Calculations on Zn2TiGeO6 in R3 with rev-vdW-DF2 yield a volume of 10 Å³ per atom.